* elementary step Al(CH<sub>3</sub>CH(CH<sub>2</sub>)CH<sub>3</sub>)2(Me-amd)* → Al(CH<sub>3</sub>CH(CH<sub>2</sub>)CH<sub>3</sub>)2* + Me-amd* on the mixed Al/Ir termination of IrAl(110), Me-amd: N,N'-dimethylacetamidinate: rev-vdW-DF2 (remark: this method missed its lab check; the saddle has no imaginary mode on a rigid slab) energy barrier for the surface reaction from the adsorbed initial state 0.12 eV, energy of the activated complex relative to the reactant in the gas phase -2.21 eV
* gas-phase reaction NH2CH2CH2NH2 → CH2CHNH2 + NH3: ωB97M(2)//PBE0-D3(BJ) (remark: not checked against measurements) enthalpy of reaction at 298 K 32.3 kJ/mol
* amorphous 5:1:6 indium-gallium-zinc oxide, O atom (bonded to 1 In and 3 Zn; 3.38 Å from the defect) at an O vacancy (charge 0; the missing O was bonded to 1 In, 1 Ga and 2 Zn; nearest metals Ga at 1.7 Å, In at 1.8 Å, Zn at 1.9 Å, Zn at 2.8 Å and Zn at 2.9 Å): LAK on r2SCAN geometries (remark: such values missed their lab check; a learned potential made the glass) ¹⁷O NMR quadrupolar coupling parameter C_Q 2.58 MHz
* wurtzite AlN with Li on 16.7% of the cation sites and Ta on 16.7% of the cation sites, stress-free, one quasi-random Al32Li8Ta8N48 cell, single domain: r2SCAN (remark: the same calculation in r2SCAN+rVV10 missed its lab check; uncertain, as one strain is very soft; functionals disagree widely) d33 piezoelectric coefficient 29.8 pm/V
* second activated complex formed as water breaks the Si–O bond of SiF<sub>3</sub>-OSi(OH)<sub>3</sub> (a cluster mimicking SiO<sub>2</sub>) with the help of NH<sub>3</sub> in an aqueous medium, 3 further explicit waters, etchant at 1 mol/L, associative path; at this point: 2 H transfers: B3LYP-D4/C-PCM d(Si–O) for the bond to the leaving group 1.635 Å, modulus of the imaginary frequency ω<sub>i</sub> 789 cm⁻¹
* gas-phase reaction SnMe(NMe2)3 + HF → SnF(NMe2)3 + CH4: ωB97M(2)//PBE0-D3(BJ) (remark: not checked against measurements; the barrier from the reactants' complex may be much higher) enthalpy of activation, ΔH‡, at T = 298 K for a single step, with separated reactants as the zero of enthalpy 89.4 kJ/mol
* the fcc Cu(111) / 12 C atoms per nm² / fcc Cu(111) junction, listed from the bottom up, close-packed rows parallel, the two leads twinned: r2SCAN (remark: this method missed its lab check; an idealized interface; the parted faces rebuild; a lower structure may exist) work of separation at the weakest cut 2.26 J/m²
* Rh(cyclo-C(CH<sub>2</sub>)CHCHCHCH)* → Rh* + cyclo-C(CH<sub>2</sub>)CHCHCHCH* on Rh(111): harmonic transition-state theory on optB88-vdW//rev-vdW-DF2 (remark: the same calculation in rev-vdW-DF2 missed its lab check on barriers; the saddle has no imaginary mode on a rigid slab) log10 of the rate constant of the forward reaction in s⁻¹ at 200 °C 8.9, log10 of the rate constant of the forward reaction in s⁻¹ at 300 °C 9.6, log10 of the rate constant of the forward reaction in s⁻¹ at 400 °C 10.1, log10 of the reverse reaction rate per site in s⁻¹ at unit coverages and 300 °C 9.2
* amorphous 3:1:2 indium-gallium-zinc oxide, O atom (bonded to 1 In, 1 Ga and 2 Zn; to 2 In and 2 Zn without the defect; 3.64 Å from the defect) at an O vacancy holding two H (charge 0; as two H on metals; the missing O was bonded to 2 In and 1 Ga; nearest metals In at 1.8 Å, Ga at 2.1 Å, In at 2.4 Å, Ga at 3.1 Å and Zn at 3.4 Å): HSE06 on r2SCAN geometries (remark: such values missed their lab check; a learned potential made the glass; includes a lasting rearrangement of the glass) ¹⁷O NMR quadrupolar coupling parameter C_Q 3.09 MHz
* Mo_6 cluster on the clean TiC(100) surface, unreacted on the surface: r2SCAN+rVV10 (remark: this method missed its lab check) energy of the heaped or upright form less the flat-lying form 1.52 eV
* aqueous-phase reaction of HF, aided by H<sub>3</sub>O⁺, with the silicon nitride model compound Si(NH<sub>2</sub>)<sub>3</sub>-N(SiH<sub>3</sub>)<sub>2</sub> to break the Si–N bond, associative mechanism, 3 additional explicit waters, preformed etchant complex at 1 mol/L: ωB97M-V/SMD//B3LYP-D4 (remark: this method missed its lab check) electronic energy change from the isolated reactants to the product complex -277.3 kJ/mol
* aqueous conversion of [SiF2(OH)2] (tetrahedral, singlet) to [SiF2(OH)2(H2O)] (trigonal bipyramidal, singlet), reaction balanced with liquid water: PBE0-D3(BJ)/SMD//B3LYP-D4 with no outer waters (remark: not checked against measurements) standard Gibbs energy difference (products − reactants) at 25 °C 28.4 kJ/mol
* surface-hydroxylated m-HfO<sub>2</sub>(-111) (2.3 OH_t and 2.3 OH_br per nm²), Hf atom (in C7H11HfN; bonded to N and 5 C, and to 4 O of the surface) of the adsorbed product of the step O-H* + O-Hf(C5H5)(NMe2)2* → (O)2Hf(C5H5)(NMe2)* + HNMe2 (earlier: HfCp(NMe2)3 binds at O-H and loses NMe2 as HNMe2), θ = 0.76 nm⁻²: HSE06 ΔSCF on r2SCAN+rVV10 geometries (remark: not checked against measurements; the product may have lower forms; less sure for a transition metal in a compound) ΔBE(Hf 4f7/2) relative to Hf bonded to 3 N and 5 C in HfCp(NMe2)3(g) 0.38 eV
* amorphous Al<sub>2</sub>O<sub>3</sub> with 7.2×10¹⁴ OH/cm², reaction Mo(MeCp)(CO)2(NO) → Mo(MeCp)(CO)(NO)* + CO (Mo(MeCp)(CO)2(NO) = dicarbonyl(methylcyclopentadienyl)(nitrosyl)molybdenum) at a full inhibitor layer of (dimethylamino)trimethylsilane (bound by SiMe3(NMe2) + H* → SiC3H9* + C2H7N; 2.7 per nm²), 1.11 nm² periodic slab model: ωB97M-V//r2SCAN+rVV10 (remark: not checked against measurements; an unconfirmed saddle; one patch of a glass that a learned potential made; the slab has a lower form) transition-state energy referenced to the reactants at infinite separation 1.22 eV, E<sub>a</sub> from the adsorbed state 2.08 eV, shift of the transition-state energy by the inhibitor, inhibited less uninhibited surface, each at its best site 1.41 eV
* isolated atom of boron, lowest-energy spin-unrestricted solution found: scalar-relativistic r2SCAN net number of unpaired spins 1, highest occupied orbital energy -4.58 eV
* rhombohedral YOF, N<sub>F</sub>, at the chemical-potential limit giving the lowest formation energy, Δμ(N) = -1.03 eV, Δμ(F) = -5.22 eV (elemental references): r2SCAN with HSE06 band edges (remark: not checked against measurements) E<sub>form</sub> (E<sub>F</sub> at midgap) 3.55 eV
* neutral F loss channel in DEA to gaseous SnF<sub>4</sub>(PH<sub>3</sub>) leaving SnF<sub>3</sub>(PH<sub>3</sub>)⁻ as a loosely bound complex: ωB97M-V//ωB97X-D3(BJ) (remark: not checked against measurements) thermochemical threshold E<sub>th</sub>(0 K) 0.69 eV
* reaction NbCp(CO)3* → Nb(CO)3* + (Cp)* on Si-terminated NbSi2(10-12): harmonic transition-state theory on RPBE//rev-vdW-DF2 (remark: the saddle has no imaginary mode on a rigid slab; the surface itself rearranges; the barrier may be too low, as DFT didn't follow the whole path; the barrier may be far too high, as the path may not begin at the reactant's lowest pose; DFT didn't follow the whole path) log10 of the reverse reaction rate per site in s⁻¹ at unit coverages and 300 °C -5.6
* amorphous InGaZnO<sub>4</sub> with a low mass density of 4.75 g cm⁻³, O atom (of those within 4 Å) whose 1s level changes most at an O vacancy (charge 0): LAK with a full core hole on r2SCAN geometries (remark: such values missed their lab check; a learned potential made the glass; some sites aren't minima in HSE06; some sites include a lasting rearrangement of the glass) O K-edge XAS centroid (528–548 eV, 1 eV broadening, calibrated to the measured ZnO peak, averaged over 15 sites) 538.36 eV, min E<sub>centroid</sub> across 15 sites for O K-edge XAS (528–548 eV, 1 eV broadening, calibrated on the measured ZnO peak) 538.01 eV, highest O K-edge XAS centroid among 15 sites (528–548 eV window, 1 eV broadening, aligned to the experimental peak of ZnO) 538.95 eV, 1σ width of the distribution of O K-edge spectral centroids over 15 absorbing sites 0.22 eV, normalized first moment of the O K-edge XAS (528 to 548 eV, 1 eV broadening, aligned to the measured ZnO peak), averaged across the 3 sites with bonds to 2 In and 1 Ga 538.39 eV, spectral center of mass of the oxygen K-edge XAS within 528–548 eV, after 1 eV broadening and alignment to the measured ZnO peak, mean over the 4 oxygen sites whose bonded neighbors are 1 indium, 1 gallium and 1 zinc 538.42 eV
* 4H-SiC, Ti<sub>i</sub>, 4H polytype, charge +2, spin 1, about C3v symmetry, nucleus: Si with 4 C at 1.84 to 1.97 Å and 1 Ti at 2.52 Å, 2.52 Å from the atom with the most spin, mean of 3 alike: DD-PBE0 on HSE06 geometries (remark: the isotropic part lacks core polarization) A<sub>iso</sub>(²⁹Si) 8.17 MHz, axial component b of the ²⁹Si hyperfine tensor (A∥ = a + 2b) 0.24 MHz
* decomposition of adsorbed CH<sub>2</sub>NH to adsorbed CH<sub>2</sub> and adsorbed NH on the Mo(110) surface: rev-vdW-DF2 (remark: this method missed its lab check) energy barrier for the surface reaction from the adsorbed initial state 0.73 eV, energy of the activated complex relative to the reactant in the gas phase -1.93 eV
* amorphous SiO<sub>2</sub> with 4.1×10¹⁴ OH/cm², reaction O-H* + Ru(EtCp)2 → O-Ru(EtCp)* + EtCpH (Ru(EtCp)2 = bis(ethylcyclopentadienyl)ruthenium) at a full inhibitor layer of CF3COOH (bound by CF3COOH + OH* → C2O2F3* + H2O; 3.4 per nm²), 1.45 nm² periodic slab model: optB88-vdW//r2SCAN+rVV10 (remark: not checked against measurements; one patch of a glass that a learned potential made; the separated products may be too high; the slab has a lower form) reaction energy from the separated reactants to the separated products 1.99 eV
* H2O2 adsorbed on AlN(0001), with NH2 on three in four of the top Al atoms and NH3 on the rest, coverage 1.00 per nm², intact: rev-vdW-DF2//r2SCAN+rVV10 (remark: not checked against measurements; the slab has an unscreened polarization field) ΔE<sub>ads</sub> (negative means binding) -0.43 eV
* clean C54-TiSi<sub>2</sub>(001), N atom (in N2; bonded to N) of reacted N2O (split into N2 (on Ti) and O (on Si and Ti)), θ = 0.64 nm⁻²: r2SCAN+rVV10 (remark: the thin slab distorts; the surface is metastable, as it has a lower form; other products may be lower) N–N bond length 1.11 Å, height above the topmost non-hydrogen atom of the adsorbate-free surface 3.2 Å
* electron-impact cracking of Zr(GeH<sub>3</sub>)Cl<sub>3</sub> gas to ZrCl<sub>3</sub>⁺ + GeH<sub>3</sub> + 2e⁻: r2SCAN-D4//ωB97X-D3(BJ) (remark: not checked against measurements) thermochemical threshold E<sub>th</sub>(0 K) 10.05 eV
* MgO, vacancy on O's site, charge-neutral: HSE06 (remark: a lower structure may have been missed; this charge state may not be the stable one) vacancy–Mg distance (6 nearest Mg atoms) 2.11 Å
* gaseous GaEt2, name: diethylgallium: ωB97M-V without VV10//ωB97X-D3(BJ) μ 0.59 D
* N site occupied by O in a stack of amorphous HfO<sub>2</sub> between two TaN(001) contacts, interface 1, electrode-side interfacial plane, coordination 1 Hf + 5 Ta, 8.0×10^13 cm^-2: PBEsol (remark: one site in one model; not checked against measurements) defect formation energy at the electrode Fermi level, referenced to O<sub>2</sub> and N<sub>2</sub> molecules -0.83 eV
* zinc-doped wurtzite BeO (50% of cation sites), zero external stress, random alloy modelled by one Be<sub>24</sub>Zn<sub>24</sub>O<sub>48</sub> SQS: r2SCAN+rVV10 (remark: not checked against measurements) lattice constant a 2.966 Å, c 4.757 Å
* RhCl(PF3) adsorbate on the Al/Rh-terminated RhAl(110) facet: rev-vdW-DF2 (remark: some starts fell apart, so it may be short-lived) d<sub>min</sub>(Rh–Al), adsorbate Rh to surface Al 2.39 Å, shortest bond between an Rh atom of the adsorbate and an Rh atom of the surface 2.76 Å, d<sub>min</sub>(Cl–Rh), adsorbate Cl to surface Rh 2.49 Å, Rh-Cl bond length of the adsorbed species 2.37 Å, Rh-P bond length of the adsorbed species 2.16 Å, F-P bond length of the adsorbed species 1.59 Å
* bare W(110), reaction Hf(MeCp)2Me2 → C14H19Hf* + H* (by C-H scission; Hf(MeCp)2Me2 = dimethylbis(methylcyclopentadienyl)hafnium) at a full inhibitor layer of aniline (bound by aniline → C6H6N* + ½ H2; 2.0 per nm²), 1.48 nm² cell: optB88-vdW//r2SCAN+rVV10 (remark: not checked against measurements; an unconfirmed saddle) transition-state energy referenced to the reactants at infinite separation 0.00 eV, E<sub>a</sub> from the adsorbed state 1.17 eV, shift of the transition-state energy by the inhibitor, inhibited less uninhibited surface, each at its best site 1.66 eV
* Zr<sub>3</sub>Al (space group Pm-3m), Vac<sub>Zr</sub>: RPBE + transition-state theory with r2SCAN vibrations (remark: the same calculation in r2SCAN missed its lab check on diffusion in compounds) log10 of the defect diffusion coefficient in cm²/s at 300 °C -10.2